MACE-MPA-0+D3(BJ) (machine-learned potential) predicts that half-Heusler ZrPdGe has an E_form of -0.8 eV per atom.
r2SCAN+rVV10 predicts that Rb2CaZn2Se4 [C2/m] has an E_form of -1.4 eV per atom.
SevenNet-l3i5 (machine-learned potential) predicts that InGa2As2Sb [I-4m2] has an E_form of -0.2 eV per atom.
HSE06+D3(BJ) predicts that Ta2WS5Se [Cm] (remark: doubtful: it includes the strain energy of another functional's geometry) has an E_form of -1.1 eV per atom.